DFT results

We ran PET-OMat-S (machine-learned potential) on Co<sub>2</sub>Pd<sub>4</sub>Ni<sub>3</sub> [C2/m, no. 12] and found that its B<sub>0</sub> is 174 GPa.
We ran hybrid DFT (HSE06) on PNO [Cc] and found that its calculated lowest direct bandgap is 7.211 eV, its Voigt–Reuss–Hill shear modulus is 58.74 GPa, its Hill-averaged Young's modulus is 129.7 GPa, its Poisson's ratio (Voigt–Reuss–Hill average) is 0.104, its v<sub>L</sub> (polycrystal) is 7.093 km/s and its isotropic aggregate V<sub>S</sub> is 4.715 km/s.
When PbTiAs<sub>2</sub>O<sub>8</sub> [C2/m, no. 12] (+4.5% biaxial strain in the (010) plane) is calculated with hybrid DFT (HSE06), the longest O bond length in the first coordination shell is 1.886 angstrom and the (010) out-of-plane strain is -2.133 %.
When Co<sub>2</sub>Al<sub>3</sub> [P-3m1, no. 164] is calculated with PET-OMat-S (machine-learned potential), the volume per atom is 14 Å³/atom.